First-principles data

| Formula | System | Functional | Remark | Result |
|---|---|---|---|---|
| clean m-ZrO2(-111) | C atom (bonded to 3 H and C; 1.8 Å above the adsorbate-free surface's top heavy atom) of intact adsorbed GaEt3, surface coverage 0.75 nm⁻² | r²SCAN ΔSCF on r²SCAN+rVV10 geometries | its lab check passed, but had no case like this | core-level C 1s binding energy (from the vacuum level of the adsorbate-free surface, calibrated to one measured line) 289.62 eV |
| Si(111), with one F on each top Si atom | C atom (bonded to H and 2 C; one of 3 alike) of intact adsorbed pyridine, coverage 0.87 per nm² | PBEsol ΔSCF on r²SCAN+rVV10 geometries | an idealized termination; less sure, as electrons probably drifted into a level that the hole pulls down | core-level C 1s binding energy (from the vacuum level of the adsorbate-free surface, calibrated to one measured line) 291.88 eV |
| (001)-oriented monoclinic HfO2 after surface hydroxylation (7.6 × 10¹⁴ OH/cm² in bridging sites) | C atom (bonded to 3 H and N; one of 8 alike) of intact adsorbed Hf(NMe2)4, surface coverage 0.95 nm⁻² | PBEsol ΔSCF on r²SCAN+rVV10 geometries | its lab check passed, but had no case like this; at best metastable, as a reacted form is lower | core-level C 1s binding energy (from the vacuum level of the adsorbate-free surface, calibrated to one measured line) 290.33 eV |
| bare (110)-oriented tungsten surface | C atom (bonded to 3 H and C; one of 3 alike) of intact adsorbed NEt3, surface coverage 0.88 nm⁻² | PBEsol ΔSCF on r²SCAN+rVV10 geometries | its lab check passed, but had no case like this; the hole is probably overscreened in this small cell; a charge-transfer final state, so the main line may lie higher | core-level C 1s binding energy (from the Fermi level, calibrated to one measured line) 285.60 eV |
| (0001)-oriented α-Al2O3 with its surface hydroxylated to 15.3 bridging OH per nm² | C atom (bonded to H and 3 C; one of 3 alike) of intact adsorbed Al(iBu)3, surface coverage 0.73 nm⁻² | r²SCAN ΔSCF on r²SCAN+rVV10 geometries | its lab check passed, but had no case like this | core-level C 1s binding energy (from the vacuum level of the adsorbate-free surface, calibrated to one measured line) 288.68 eV |
| α-cristobalite SiO2(101) with 4.9 Q³ silanols/nm² | C atom (in C7H9Mn; bonded to 2 H and 2 C) of the adsorbed product of the step O-H* + Mn(EtCp)2 → O-Mn(EtCp)* + EtCpH, surface coverage 0.61 nm⁻² | HSE06 ΔSCF on r²SCAN+rVV10 geometries | its lab check passed, but had no case like this; the product may have lower forms | core-level C 1s binding energy (from the vacuum level of the adsorbate-free surface, calibrated to one measured line) 290.08 eV |
| bare (111)-oriented rhodium surface | C atom (bonded to O and Co, and to Rh of the surface; one of 4 alike) of intact adsorbed dicobalt hexacarbonyl tert-butylacetylene, surface coverage 1.01 nm⁻² | r²SCAN ΔSCF on r²SCAN+rVV10 geometries | its lab check passed, but had no case like this; partly dissociated, with a bond stretched by over 18%; at best metastable, as a reacted form is lower | core-level C 1s binding energy (from the Fermi level, calibrated to one measured line) 285.43 eV |
| bare Ir(111) | C atom (bonded to 3 H and C) of intact adsorbed HNEtMe, coverage 0.98 per nm² | r²SCAN ΔSCF on r²SCAN+rVV10 geometries | its lab check passed, but had no case like this | core-level C 1s binding energy (from the Fermi level, calibrated to one measured line) 284.44 eV |
| bare β-Si3N4 (0001) surface | C atom (in CO; bonded to O, and to N and Si of the surface) of reacted Mo(CO)6 (split into C5MoO5 (on N and Si) and CO (on N and Si)), surface coverage 0.67 nm⁻² | r²SCAN ΔSCF on r²SCAN+rVV10 geometries | its lab check passed, but had no case like this; the surface is metastable, as it has a lower form; other products may be lower; less sure, as electrons probably drifted into a level that the hole pulls down | core-level C 1s binding energy (from the vacuum level of the adsorbate-free surface, calibrated to one measured line) 292.68 eV |
| bare (0001)-oriented ruthenium surface | C atom (bonded to 3 H and O; one of 3 alike) of intact adsorbed Si(nPr)(OMe)3, surface coverage 0.63 nm⁻² | r²SCAN ΔSCF on r²SCAN+rVV10 geometries | its lab check passed, but had no case like this | core-level C 1s binding energy (from the Fermi level, calibrated to one measured line) 286.45 eV |
| clean TiN(100) | C atom (bonded to 3 H and N) of intact adsorbed HNEtMe, surface coverage 0.86 nm⁻² | RPBE ΔSCF on r²SCAN+rVV10 geometries | its lab check passed, but had no case like this; the hole is probably overscreened in this small cell | core-level C 1s binding energy (from the Fermi level, calibrated to one measured line) 287.00 eV |
| bare (110)-oriented copper surface | C atom (in C2H5Zn; bonded to 2 H, C and Zn) of the adsorbed product of the step ZnEt2 → ZnEt* + Et*, surface coverage 0.93 nm⁻² | RPBE ΔSCF on r²SCAN+rVV10 geometries | its lab check passed, but had no case like this; the product may have lower forms | core-level C 1s binding energy (from the Fermi level, calibrated to one measured line) 283.09 eV |